Computed values

## V_P near the Al2O3/InP(001) interface with In termination, 7.9 Å into the InP from interface 2, the lower cation-terminated (001) face of InP against Al2O3, at a site bonded to 4 In
HSE06 results
remark: one site in one model; a metastable level; this method missed its lab check
0/-1 trap level above the InP valence band edge: 0.92 eV
depth of the (0/-1) level below the InP conduction band minimum: 0.40 eV
Et − Ev (0/-1), a-Al2O3: 2.16 eV
conduction band minimum of amorphous Al2O3 minus the (0/-1) charge transition level: 3.28 eV